Calculated properties

GGA-PBE predicts that a free-standing 2D crystal of InGaO2 has a length of lattice vector a of 3.223 Å, a mean nearest-neighbour (NN) spacing of 1.991 Å, a vertical distance between the top and bottom atoms of 3.854 Å and an In–neighbour distance averaged over the 3 closest atoms of 2.349 Å.

PBE+D3(BJ) predicts that monoclinic ZrSnSSe3 [Cm] has a length of lattice vector a of 13.63 Å, a cell parameter along the b axis of 3.728 Å, a cell length c of 6.613 Å, a crystal density of 5.388 g/cm3, a mean nearest-neighbour (NN) spacing of 2.624 Å and a conventional unit cell angle β of 118.5 °.

r²SCAN gives lead replacing tin (Pb_Sn) in tetragonal KSnO3 [P4mm] (12.5% Pb) a length of lattice vector a of 3.792 Å, a cell length c of 5.817 Å, an avg. dopant–NN distance (5 neighbors) of 2.122 Å and a volume change per atom of 1.217 %.

r²SCAN gives trigonal SnSi2CGe2 [P3m1] a length of lattice vector a of 3.800 Å and a cell length c of 9.340 Å.

GGA-PBE gives tellurium replacing arsenic (Te_As) (site 3 of 6) in trigonal In2GaAs3 [P3m1] (5.56% Te) a length of lattice vector a of 4.319 Å, a cell length c of 20.95 Å, an avg. dopant–NN distance (4 neighbors) of 2.906 Å and a volume change per atom of 2.172 %.

r²SCAN gives tetragonal YSc2InN4 [I4/mmm] a length of lattice vector a of 4.674 Å and a cell length c of 9.267 Å.

GGA-PBEsol gives silver replacing copper (Ag_Cu) in tetragonal SnCuPF [P4/mmm] (25% Ag) a length of lattice vector a of 3.890 Å, a cell length c of 4.546 Å, an avg. dopant–NN distance (2 neighbors) of 2.367 Å and a volume change per atom of 1.616 %.

rVV10 gives trigonal Sc2Ge2Se5 [P-3m1] a length of lattice vector a of 3.971 Å, a cell length c of 16.07 Å, a crystal density of 4.768 g/cm3, a mean nearest-neighbour (NN) spacing of 2.756 Å and an average interlayer spacing of 16.07 Å.

GGA-PBE predicts that normal spinel manganese gallate has a length of lattice vector a of 8.546 Å. In the lab, MnGa2O4 (Fd-3m) shows a = 8.435 Å (spinel, partly inverse, Mn0.80Ga0.20 on tetrahedral sites).

r²SCAN gives gallium replacing silicon (Ga_Si) in rhombohedral WSiC2 [R3m] (25% Ga) a length of lattice vector a of 3.149 Å, a cell length c of 16.66 Å, an avg. dopant–NN distance (4 neighbors) of 2.038 Å and a volume change per atom of 2.480 %.

r²SCAN gives cadmium replacing indium (Cd_In) in orthorhombic Au3In [Pmmn] (12.5% Cd) a length of lattice vector a of 4.773 Å, a cell parameter along the b axis of 5.932 Å, a cell length c of 5.192 Å, an avg. dopant–NN distance (12 neighbors) of 2.957 Å and a volume change per atom of -0.308 %.

GGA-PBE gives trigonal Cd2MgSeTe2 [P3m1] a length of lattice vector a of 4.559 Å, a cell length c of 11.10 Å, a crystal density of 4.848 g/cm3, a mean nearest-neighbour (NN) spacing of 2.732 Å and a minimum atomic pair distance r_min of 2.589 Å.

GGA-PBE gives monoclinic Mg4PdZn [C2/m] a length of lattice vector a of 10.66 Å, a cell parameter along the b axis of 3.324 Å, a cell length c of 6.668 Å, a crystal density of 3.983 g/cm3, a mean nearest-neighbour (NN) spacing of 2.770 Å and a conventional unit cell angle β of 108.4 °.

GGA-PBEsol gives Sb substituting for Ge in Mg6SiGe2 [Immm] (25% Sb) a length of lattice vector a of 4.534 Å, a cell parameter along the b axis of 6.427 Å, a cell length c of 13.58 Å, an avg. dopant–NN distance (8 neighbors) of 2.913 Å and a volume change per atom of 3.102 %.

GGA-PBEsol predicts that rhombohedral Co3PtSi4 [R3] has a length of lattice vector a of 6.349 Å and a cell length c of 7.881 Å.

GGA-PBE gives As substituting for S (site 2 of 3) in α-Al2S3 [P61] (1 in 18) a length of lattice vector a of 6.630 Å, a cell length c of 17.54 Å, an avg. dopant–NN distance (3 neighbors) of 2.530 Å and a volume change per atom of 1.499 %.